Calculated properties

Q: What does DFT (PBE) give for CdNiO2 (space group R-3m) (+2.4% biaxial strain in the (0001) plane)?
A: The a-axis length is 3.248 angstrom, the lattice constant c is 15.24 angstrom, the density is 7.266 g/cc, the mean NN distance is 2.218 angstrom, the minimum distance from Ni to its nearest neighbors is 2.166 angstrom and the distance from nickel to the furthest atom in its first coordination sphere is 2.166 angstrom.